Calculated properties

La2YC6 in C2/m was studied in DFT-r2SCAN, where its mean Bader charge (La) equals 1.83 e, its mean Bader charge (Y) equals 1.99 e and its mean Bader charge (C) equals -0.94 e.
Ti3Al5 in Pmmm was studied in DFT-r2SCAN, where its unscreened plasma energy of free electrons equals 3.84 eV, its least unscreened plasma energy over polarisations equals 3.49 eV, its lowest plasmon equals 16.61 eV, its plasmonic quality −ε1/ε2 at 633 nm equals 0.02, its sunlight absorbed by an opaque piece equals 43 % and its daylight through a 10 nm film equals 24 %.
Within r2SCAN+rVV10, Cs2CuMnS4 in Fddd is found to have an electrons per atom (filled shells, Cs 5p) of 6.0, a band centre from the valence band top (filled shells, Cs 5p) of -8.37 eV, an electrons per atom (filled shells, Cu 3d) of 9.5, a band centre from the valence band top (filled shells, Cu 3d) of -2.63 eV, an electrons per atom (filled shells, Mn 3d) of 5.4 and a band centre from the valence band top (filled shells, Mn 3d) of -3.26 eV.
Within r2SCAN+U, Ni3OF5 in Amm2 is found to have a mean electron mass of 24.00 electron masses.